HSE06 run on aluminum niobate(010) slab in #15, 10.1 Å film finished: ionisation energy = 8.02 eV